1. cubic silicon (Si) in Fd3̄m, cubic, Rh_Si at a 60-degree perfect dislocation, Burgers vector 1/2⟨110⟩, line along ⟨110⟩, glide plane (111), core structure: glide set, with a 5/7 ring and its core atoms paired along the line, one defect per 15.4 Å of line: HSE06 on r2SCAN geometries (remark: the same calculation in r2SCAN missed its lab check) binding energy to the dislocation (positive = attractive) at a Fermi level 0.23 eV above the VBM 0.94 eV, binding energy to the dislocation (positive = attractive) at a Fermi level 0.73 eV above the VBM 1.49 eV
2. cubic ordered Mg₀.₇₅Cd₀.₂₅Te in P4̄3m, cubic, Fe replacing Cd, an ordered alloy: r2SCAN+rVV10 Bader charge on Fe for defect charge state q = +1 0.90 e, Bader charge on Fe for defect charge state q = 0 0.81 e, Bader charge on Fe for defect charge state q = -1 0.48 e
3. α-Al2O3 in R-3c, Ga on Al's site next to Zn on Al's site, charge 0, spin 1/2, about C1 symmetry, nucleus: Al with 6 O at 1.85 to 1.96 Å, 1.92 Å from the atom with the most spin: HSE06 (remark: HSE06, which gave the structure, may spread the hole too far; the isotropic part lacks core polarization) isotropic hyperfine parameter a for ²⁷Al -14.5 MHz, b(²⁷Al) = (A∥ − A_iso)/2 0.83 MHz
4. aluminum nitride (AlN), defect pair of C replacing N and Be replacing Al, charge +1, spin 1/2, about Cs symmetry: HSE06 (remark: this charge is never the stable one) net unpaired spin on all aluminum atoms combined 0.18 electrons, net unpaired spin on all beryllium atoms combined 0.00 electrons, net unpaired spin on all carbon atoms combined 0.56 electrons, net unpaired spin on all nitrogen atoms combined 0.26 electrons